* Si vacancy with added H near the interface of SiO2 on Si0.75Ge0.25(001) strained to Si, 0.9 Å into the Si0.75Ge0.25 from interface 1: HISS (remark: one site in one model; shallow levels aren't counted; the passivant doesn't stay bonded at the defect; the defect moves or rebonds away from this site; includes a wider rearrangement of the stack) stable charge with the Fermi level at the VBM of Si0.75Ge0.25 1 e, stable charge with the Fermi level at the CBM of Si0.75Ge0.25 -1 e